Ca2 Cu2 Zn1 (space group #71) by DFT-r2SCAN -> average volume per atom 20.7 Å^3/atom
Ag3Sc3TiSe8 (space group R-3m) by DFT-r2SCAN -> B0 59 GPa
MnFe(PO4)2 (space group Pmn21) by r²SCAN+U -> E_hull 11 meV per atom, calculated density 3.61 g/cc
InCr2Te4 (space group Fd-3m) by r²SCAN+rVV10 -> ΔHf -0.43 eV atom⁻¹
Pt2 Rh3 Ti4 (space group #12) by DFT-r2SCAN -> density of states at the Fermi level with spin-orbit coupling 0.61 per eV per atom, cohesive energy with SOC 5.78 eV atom⁻¹
Cu1 La3 Ru2 (space group #123) by DFT-r2SCAN -> plasma energy ħω_p 3.66 eV, RMS Fermi velocity 5.42 ×10⁵ m/s, resistivity–mean free path product (ρλ) 21.4 ×10⁻¹⁶ Ω m², minimum plasma frequency 3.39 eV, maximum plasma frequency 3.78 eV, product of bulk resistivity and mean free path (ρ0λ) along the optimal axis 19.9 ×10⁻¹⁶ Ω m²
Mo4 Nb3 (space group #148) by DFT-r2SCAN -> Vzz at the Nb nucleus 0.51 ×10²¹ V/m², niobium electric field gradient (EFG) asymmetry parameter 0.55, absolute value of the nuclear quadrupole coupling constant of niobium 3.91 MHz, highest zero-field quadrupole resonance frequency of the Nb nuclei 0.635 MHz
Ba5 Sn3 (space group #140) by DFT-r2SCAN -> (ρλ)_max (worst transport axis) 394 ×10⁻¹⁶ Ω m²
5H-CaAlSi (space group #187) by DFT-r2SCAN -> nearest-neighbour Al–Si distance 2.42 Å, nearest-neighbour Ca–Al distance 3.10 Å, nearest-neighbour Ca–Si distance 3.15 Å
ordered Nb₃In₀.₅Al₀.₅ (space group #200) by DFT-r2SCAN -> ħω_p (intraband, unscreened) 4.03 eV, position of the lowest plasmon resonance 19.60 eV, −ε′/ε″ (633 nm) 0.11, αs (opaque sample) 37 %, luminous transmittance of a 10 nm thick film 20 %, average imaginary part of the interband relative permittivity (800–2500 nm) 46
Pd4 Pt1 Sn10 (space group #166) by DFT-r2SCAN -> absorption cross section per unit volume of a small sphere in water from 400 to 700 nm 14 μm²/μm³, absorption cross section per unit volume of a small sphere in water from 700 to 1350 nm 5.4 μm²/μm³
Ga2 Ir2 La1 Mg1 (space group #164) by DFT-r2SCAN -> (ρλ)_max (worst transport axis) 42.8 ×10⁻¹⁶ Ω m²
Ag1 Te2 Y1 (space group #5) by r²SCAN+rVV10 -> nearest-neighbour Ag–Te distance 2.82 Å, nearest-neighbour Y–Te distance 3.03 Å
Pd2 V3 (space group #139) by DFT-r2SCAN -> imaginary part of the dielectric constant due to interband transitions at 3 eV 19, imaginary part of the dielectric constant due to interband transitions at 5 eV 9.6
Ag5 La2 Mg5 (space group #47) by DFT-r2SCAN (remark: metallic, and in good metals electrons carry most of the heat) -> B/G 2.32, compressional wave velocity 4.01 km/s, shear sound velocity 2.10 km/s, average speed of sound 2.35 km/s, θ_Debye 247 K, minimum lattice thermal conductivity κ_min 0.57 W m⁻¹ K⁻¹
Cr1 O4 Re1 (space group #12) by r²SCAN+U -> 44 component of the elastic stiffness tensor in Voigt notation 134 GPa, 55 component of the elastic stiffness tensor in Voigt notation 259 GPa, 66 component of the elastic stiffness tensor in Voigt notation 128 GPa, 15 component of the elastic stiffness tensor in Voigt notation 25.8 GPa, 25 component of the elastic stiffness tensor in Voigt notation 20.8 GPa, 35 component of the elastic stiffness tensor in Voigt notation 40.9 GPa
Fe3 Mn1 Ta4 (space group #123) by DFT-r2SCAN -> N(EF) 0.53 per eV per atom
WNi4Pt (space group F-43m) by DFT-r2SCAN -> plasma energy ħω_p 3.37 eV, RMS Fermi velocity 2.64 ×10⁵ m/s, resistivity–mean free path product (ρλ) 12.1 ×10⁻¹⁶ Ω m², charge-current spin polarization Pj 1 %
Au1 Ba2 Ga7 (space group #99) by DFT-r2SCAN -> (ρλ)_max (worst transport axis) 45.2 ×10⁻¹⁶ Ω m²
Ba1 Ca1 Sn1 (space group #62) by DFT-r2SCAN -> 11 component of the elastic stiffness tensor in Voigt notation 53.7 GPa, 12 component of the elastic stiffness tensor in Voigt notation 16.1 GPa, 13 component of the elastic stiffness tensor in Voigt notation 17.3 GPa, 22 component of the elastic stiffness tensor in Voigt notation 57.5 GPa, 23 component of the elastic stiffness tensor in Voigt notation 22.8 GPa, 33 component of the elastic stiffness tensor in Voigt notation 44.4 GPa
Al1 Ir2 Mn2 Si1 Ti2 (space group #115) by DFT-r2SCAN -> net spin moment with SOC 0.99 μB per formula unit
B1 Ni2 Sc1 (space group #180) by DFT-r2SCAN -> imaginary part of the dielectric constant due to interband transitions at 0.5 eV 65, imaginary part of the dielectric constant due to interband transitions at 0.75 eV 57, imaginary part of the dielectric constant due to interband transitions at 1 eV 29, imaginary part of the dielectric constant due to interband transitions at 1.25 eV 26, imaginary part of the dielectric constant due to interband transitions at 1.5 eV 30, imaginary part of the dielectric constant due to interband transitions at 2 eV 20
ordered Mg₀.₅Cd₀.₅Ga₂S₄ (space group #81) by DFT-r2SCAN -> ΔHf -0.96 eV atom⁻¹
Ca2 Ge3 Pt4 Ta1 (space group #115) by DFT-r2SCAN -> ΔHf -0.80 eV atom⁻¹